First-principles data

According to r²SCAN+rVV10 with HSE06 band edges, Fm-3m RbF(100) on I-42d CuInS2(101) has a valence band offset E$_v$(RbF) − E$_v$(CuInS$_2$) of -3.36 eV and a conduction band offset E$_c$(RbF) − E$_c$(CuInS$_2$) of 3.19 eV.
At the r²SCAN+rVV10 with HSE06 band edges level, RbLuO$_2$ (10-14) [R-3m] on CuAlS$_2$ (110) [I-42d] shows a valence band offset E$_v$(RbLuO$_2$) − E$_v$(CuAlS$_2$) of -0.426 eV and a conduction band offset E$_c$(RbLuO$_2$) − E$_c$(CuAlS$_2$) of 1.61 eV.
At the r²SCAN+rVV10 with HSE06 band edges level, SrS (100) [Fm-3m] on Ba$_2$SnO$_4$ (001) [I4/mmm], coincidence cell 2 shows a valence band offset E$_v$(SrS) − E$_v$(Ba$_2$SnO$_4$) of 0.668 eV and a conduction band offset E$_c$(SrS) − E$_c$(Ba$_2$SnO$_4$) of -0.337 eV.
According to r²SCAN+rVV10 with HSE06 band edges, KCl (100) [Fm-3m] on SrGd$_2$O$_4$ (001) [Pnma] (remark: 4f levels left out) has a valence band offset E$_v$(KCl) − E$_v$(SrGd$_2$O$_4$) of -1.77 eV and a conduction band offset E$_c$(KCl) − E$_c$(SrGd$_2$O$_4$) of -0.260 eV.
According to r²SCAN+rVV10 with HSE06 band edges, P21/c GeS2(001) on I4/mmm Bi2O2Se(112) has a valence band offset E$_v$(GeS$_2$) − E$_v$(Bi$_2$O$_2$Se) of -1.73 eV and a conduction band offset E$_c$(GeS$_2$) − E$_c$(Bi$_2$O$_2$Se) of 0.783 eV.
According to r²SCAN+rVV10 with HSE06 band edges, CuI (110) [F-43m] on NbFeSb (110) [F-43m], coincidence cell 2 has a valence band offset E$_v$(CuI) − E$_v$(NbFeSb) of -0.502 eV and a conduction band offset E$_c$(CuI) − E$_c$(NbFeSb) of 0.798 eV.
At the r²SCAN+rVV10 with HSE06 band edges level, BiOCl (001) [P4/nmm] on SnO (001) [P4/nmm] shows a valence band offset E$_v$(BiOCl) − E$_v$(SnO) of -3.49 eV and a conduction band offset E$_c$(BiOCl) − E$_c$(SnO) of -0.372 eV.
According to r²SCAN+rVV10 with HSE06 band edges, MgO (100) [Fm-3m] on LaOF (001) [P4/nmm] has a valence band offset E$_v$(MgO) − E$_v$(LaOF) of 0.898 eV and a conduction band offset E$_c$(MgO) − E$_c$(LaOF) of 1.20 eV.
According to r²SCAN+rVV10 with HSE06 band edges, LiBr (110) [Fm-3m] on Cu$_2$GeSe$_3$ (010) [Cc] has a valence band offset E$_v$(LiBr) − E$_v$(Cu$_2$GeSe$_3$) of -2.55 eV and a conduction band offset E$_c$(LiBr) − E$_c$(Cu$_2$GeSe$_3$) of 3.10 eV.
According to r²SCAN+rVV10 with HSE06 band edges, MgO (100) [Fm-3m] on Li$_2$S (111) [Fm-3m] has a valence band offset E$_v$(MgO) − E$_v$(Li$_2$S) of -1.12 eV and a conduction band offset E$_c$(MgO) − E$_c$(Li$_2$S) of 1.25 eV.
At the r²SCAN+rVV10 with HSE06 band edges level, P-3m1 SnS2(0001) on Immm LiC(101) shows a valence band offset E$_v$(SnS$_2$) − E$_v$(LiC) of -0.939 eV and a conduction band offset E$_c$(SnS$_2$) − E$_c$(LiC) of -3.30 eV.
At the r²SCAN+rVV10 with HSE06 band edges level, InGaAs$_2$ (112) [P-4m2] [zincblende (110)] on MnF$_2$ (100) [P4$_2$/mnm] shows a valence band offset E$_v$(InGaAs$_2$) − E$_v$(MnF$_2$) of 2.17 eV and a conduction band offset E$_c$(InGaAs$_2$) − E$_c$(MnF$_2$) of -2.09 eV.
At the r²SCAN+rVV10 with HSE06 band edges level, Zn$_2$SnO$_4$ (010) [Imma] [spinel (110)] on Te (10-10) [P3$_1$21] shows a valence band offset E$_v$(Zn$_2$SnO$_4$) − E$_v$(Te) of -2.37 eV and a conduction band offset E$_c$(Zn$_2$SnO$_4$) − E$_c$(Te) of 0.0339 eV.
According to r²SCAN+rVV10 with HSE06 band edges, Li$_2$O (111) [Fm-3m] on 6H SiC (0001)A, coincidence cell 2 has a valence band offset E$_v$(Li$_2$O) − E$_v$(SiC) of -3.01 eV and a conduction band offset E$_c$(Li$_2$O) − E$_c$(SiC) of 0.742 eV.
At the r²SCAN+rVV10 with HSE06 band edges level, GeO$_2$ (101) [P4$_2$/mnm] on InPO$_4$ (010) [Cmcm] shows a valence band offset E$_v$(GeO$_2$) − E$_v$(InPO$_4$) of -0.105 eV and a conduction band offset E$_c$(GeO$_2$) − E$_c$(InPO$_4$) of -0.883 eV.
At the r²SCAN+rVV10 with HSE06 band edges level, I4/mmm Sr3Ti2O7(001) on I-42m Cu2HgSiTe4(001) shows a valence band offset E$_v$(Sr$_3$Ti$_2$O$_7$) − E$_v$(Cu$_2$HgSiTe$_4$) of -1.89 eV and a conduction band offset E$_c$(Sr$_3$Ti$_2$O$_7$) − E$_c$(Cu$_2$HgSiTe$_4$) of 0.865 eV.